{"formula": "Ca1 Ge2 P2", "sg": "No. 12", "xc": "rev-vdW-DF2", "R(589 nm) [%]": 47.55, "real part of the complex refractive index at 589 nm": 4.866, "k (589 nm)": 1.644, "real part of the complex refractive index at 193 nm": 0.642, "k (193 nm)": 2.149}
{"formula": "intermetallic Pt3Al", "sg": "No. 127", "xc": "PBEsol", "R(589 nm) [%]": 59.27, "real part of the complex refractive index at 589 nm": 4.159, "k (589 nm)": 3.773, "real part of the complex refractive index at 193 nm": 1.896, "k (193 nm)": 1.702}
{"formula": "Sc2SnO2", "sg": "I4/mmm", "xc": "r2SCAN", "R(589 nm) [%]": 23.02, "real part of the complex refractive index at 589 nm": 1.982, "k (589 nm)": 1.186, "real part of the complex refractive index at 193 nm": 1.400, "k (193 nm)": 1.305}
{"formula": "O1 Se4 Te1", "sg": "No. 5", "xc": "M06-2X", "R(589 nm) [%]": 23.54, "k (589 nm)": 0.000, "real part of the complex refractive index at 193 nm": 2.373, "k (193 nm)": 3.085}
{"formula": "Ti2PtAl3", "sg": "P63/mmc", "xc": "BEEF-vdW", "remark": "doubtful", "R(589 nm) [%]": 52.79, "real part of the complex refractive index at 589 nm": 2.832, "k (589 nm)": 3.051, "real part of the complex refractive index at 193 nm": 1.269, "k (193 nm)": 2.442}
{"formula": "intermetallic Li3ZnAg3", "sg": "No. 38", "xc": "r2SCAN", "R(589 nm) [%]": 88.52, "real part of the complex refractive index at 589 nm": 0.607, "k (589 nm)": 4.309, "real part of the complex refractive index at 193 nm": 0.792, "k (193 nm)": 1.367}
{"formula": "intermetallic HfNi4Ga3", "sg": "No. 123", "xc": "r2SCAN", "R(589 nm) [%]": 46.70, "real part of the complex refractive index at 193 nm": 1.579, "k (193 nm)": 2.292}
{"formula": "As4 Bi3 Pt4 Sb1", "sg": "No. 146", "xc": "r2SCAN", "R(589 nm) [%]": 57.62, "real part of the complex refractive index at 589 nm": 4.720, "k (589 nm)": 3.440, "real part of the complex refractive index at 193 nm": 1.376, "k (193 nm)": 2.311}